DFT results

La$_2$MoO$_6$ [P2$_1$/c], neutral Mo-on-La antisite, cell size N$_{atoms}$ = 36 by r²SCAN+rVV10 => M$_{tot}$ per cell 3 μB, largest single-site spin moment (m$_{max}$) 1.762 μB
Cd2Mg3ZnO6 [Cm] by PBEsol => average distance between Zn and its 4 nearest neighbours 1.989 Å, average distance between Mg and its 4 nearest neighbours 1.981 Å
LiMgInO$_3$ [Imm2], (010) facet, 8.6-Å-thick slab by HSE06 => conduction band minimum below the vacuum level 2.50 eV
LaAgO [P4/nmm], Au dopant on an Ag site, 1 in every 8 substituted by OFR2 (remark: doubtful: it includes the strain energy of another functional's geometry) => ΔE$_{sub}$ -0.81 eV